Simulation summary

[DD-r²SCANH] K2NaFeO3 (space group No. 67), substitutional F impurity at the O site (next to 1 Fe), 1 in 12: theoretical width of the largest electronic gap close to EF = 3.671 eV, theoretical HOMO-LUMO energy gap ΔEHL = 3.671 eV, total spin magnetic moment of the cell = 1 μB, maximum atom-resolved spin moment = 3.946 μB
[LDA] HgZnS2 (space group No. 33), (010) surface, 11.9 Å film: valence band maximum below the vacuum level = 6.08 eV
[N12] Ba2Hg (space group No. 139), substitutional Ga impurity at the Hg site, 1 in 9: density of states within about 0.4 eV of the Fermi energy = 0.973 states/eV per atom
[r²SCAN+D3(BJ)] Zr2WMoC4 (space group No. 10), neutral W on the Mo site, 32-atom cell: density of states within about 0.4 eV of the Fermi energy = 0.285 states/eV per atom
[MS-PBEl] V8Ru (space group I4/mmm), (110) surface, 12.6 Å film: workfunction = 4.74 eV
[PBEsol] CaRh2GaGe (space group No. 107), (100) surface, 8.3 Å film: density of states within about 0.2 eV of the Fermi energy = 0.593 states/eV per atom
[LDA] ScIn2S4 (space group No. 74), neutral vacancy on the In sublattice (4-fold site), 28-atom cell: density of states within about 0.4 eV of the Fermi energy = 0.190 states/eV per atom
[PBEsol] Ca3Mg2Ag (space group P4/mmm): bulk modulus K = 30 GPa